| Compound | Space group | Theory | n-type Fermi surface complexity factor Nv*K* from G0W0 | me* (G0W0, lightest direction) [m0] | G0W0 electron effective mass along the heaviest direction [m0] | Assured n-type complexity factor calculated with G0W0 | Assured G0W0 electron DOS effective mass [m0] |
|---|---|---|---|---|---|---|---|
| NbBiBa2O6 | R-3, No. 148 | G₀W₀@r2SCAN | 3.2 | 0.50 | 0.56 | 3.2 | 1.16 |
| 2H-NbLiS2 | - | G₀W₀@r2SCAN | 6 | 0.50 | 0.68 | 6 | 2.00 |
| NbTaLi2O6 | R3, No. 146 | G₀W₀@r2SCAN | 3.7 | 1.15 | 2.23 | 2.2 | 3.29 |
| PtSiS | Pca21 | G₀W₀@r2SCAN | 2.8 | 0.26 | 0.44 | 2.8 | 0.62 |